trigonal Mg<sub>6</sub>S<sub>5</sub>Se (P-3m1, no. 164) | HSE06 (remark: without LO-TO splitting) | highest-frequency Γ mode without LO–TO splitting 395 cm-1
orthorhombic Zn<sub>3</sub>Se<sub>2</sub>Te (C222, no. 21) | PET-OMat-S+D3(BJ) (machine-learned potential) (remark: without LO-TO splitting) | highest-frequency Γ mode without LO–TO splitting 226 cm-1